First-principles data

compound, symmetry, case, functional, computed widest band gap in the vicinity of the Fermi level [eV], computed HOMO-LUMO energy gap ΔEHL [eV]
SnSb2Te4, "R-3m, No. 166", "Cd_Sn, 1 in 4", HSE, 0.559, 0.559